Computed values

Task: estimate the ωB97X-D3(BJ) result for gaseous GaMe3(NHMe2)⁺ (doublet, cation of: (dimethylamine)trimethylgallium).
Answer: largest angle subtended at Ga by C and N 108 °

Q: What does ωB97X-D3(BJ) give for gaseous GaMe2(dmp)⁺ (doublet, cation of: (3-dimethylaminopropyl)dimethylgallium)?
A: The largest angle subtended at Ga by C and N is 110 °.